Calculated properties

r²SCAN+rVV10 predicts that MgSn2Te4 (C2/m) has a minimum Te–Te interatomic distance of 2.85 angstrom, a nearest-neighbour Sn–Te distance of 2.86 angstrom and a nearest-neighbour Mg–Te distance of 2.96 angstrom.
DFT-r2SCAN gives As4CaY2Zr (P2/m) a nearest-neighbour Zr–As distance of 2.78 angstrom, a nearest-neighbour Y–As distance of 2.85 angstrom and a nearest-neighbour Ca–As distance of 2.88 angstrom.
DFT-r2SCAN predicts that MoNi2Si3 (Pmc21) has a nearest-neighbour Ni–Si distance of 2.24 angstrom and a nearest-neighbour Mo–Si distance of 2.49 angstrom.
DFT-r2SCAN predicts that BeCaO4Si (Cm) has a nearest-neighbour Be–O distance of 1.59 angstrom, a nearest-neighbour Si–O distance of 1.62 angstrom and a nearest-neighbour Ca–O distance of 2.25 angstrom.
r²SCAN+rVV10 gives Ba2Te3Y (C2/m) a nearest-neighbour Y–Te distance of 3.15 angstrom and a nearest-neighbour Ba–Te distance of 3.35 angstrom.
r²SCAN+rVV10 gives Fr2AuOH (P21/m) a nearest-neighbour O–H distance of 0.97 angstrom, a nearest-neighbour Fr–O distance of 2.90 angstrom and a nearest-neighbour Fr–Au distance of 3.63 angstrom.
r²SCAN+U predicts that Cu2ZnIrO6 (P1) has a nearest-neighbour Ir–O distance of 1.85 angstrom, a nearest-neighbour Cu–O distance of 1.91 angstrom and a nearest-neighbour Zn–O distance of 1.93 angstrom.
DFT-r2SCAN predicts that L21 Ru2SiTi has a nearest-neighbour Ru–Si distance of 2.58 angstrom and a nearest-neighbour Ru–Ti distance of 2.58 angstrom.
r²SCAN+rVV10 predicts that Cs3Y2BiSe6 (C2/m) has a nearest-neighbour Y–Se distance of 2.89 angstrom, a nearest-neighbour Bi–Se distance of 2.96 angstrom and a nearest-neighbour Cs–Se distance of 3.53 angstrom.
DFT-r2SCAN predicts that KAgGaF6 (C2) has a nearest-neighbour Ga–F distance of 1.84 angstrom, a nearest-neighbour Ag–F distance of 2.12 angstrom and a nearest-neighbour K–F distance of 2.61 angstrom.
r²SCAN+U predicts that Ac3CuMn2O9 (P-3m1) has a nearest-neighbour Mn–O distance of 1.91 angstrom, a nearest-neighbour Cu–O distance of 2.03 angstrom and a nearest-neighbour Ac–O distance of 2.77 angstrom.
DFT-r2SCAN gives SnTaY (P4/nmm) a nearest-neighbour Ta–Sn distance of 2.92 angstrom and a nearest-neighbour Y–Sn distance of 3.06 angstrom.